{"formula": "MgAg2In", "sg": "Fm-3m, cubic", "case": "uniaxial strain ε = -3% along [111]", "xc": "PET-MAD-S 1.6 (machine-learned potential)", "strain-induced change in total energy [meV atom⁻¹]": 7.234, "applied uniaxial stress (σ > 0 for tension) [GPa]": -4.319}
{"formula": "Ti4Al2CN", "sg": "P-3m1", "xc": "PET-MAD-S 1.6 (machine-learned potential)", "ΔHf [eV/atom]": -1.07}
{"formula": "PbGe2C", "sg": "P3m1", "case": "at 2 GPa", "xc": "r2SCAN+rVV10", "relative volume variation [%]": -2.513}
{"formula": "MgCdCu2O4", "sg": "Pm, monoclinic", "xc": "PBE", "avg. NN distance at the Cu site (4 neighbors) [Å]": 1.992}
{"formula": "AsPSe3", "sg": "C2/m, monoclinic", "xc": "LDA", "remark": "doubtful: it includes the strain energy of another functional's geometry", "ΔHf [eV/atom]": -0.07}
{"formula": "Ga2PSb", "sg": "P3m1, trigonal", "case": "fixed Al2PSb cell", "xc": "PET-MAD-S 1.6 (machine-learned potential)", "lowest zone-centre optic mode frequency (negative when imaginary) [cm⁻¹]": 61.41}
{"formula": "HfTa3Al2C2", "sg": "P3m1, trigonal", "xc": "MACE-MPA-0 (machine-learned potential)", "Voigt–Reuss–Hill shear modulus [GPa]": 109.8, "E_Hill [GPa]": 275.2, "second-order elastic constant C11 [GPa]": 344.6, "second-order elastic constant C12 [GPa]": 127.3, "second-order elastic constant C13 [GPa]": 113.0, "second-order elastic constant C33 [GPa]": 285.9}
{"formula": "CdCo2B2O7", "sg": "R3c, rhombohedral", "xc": "PBE+U", "unit-cell parameter a [Å]": 4.962, "unit-cell edge length c [Å]": 47.12}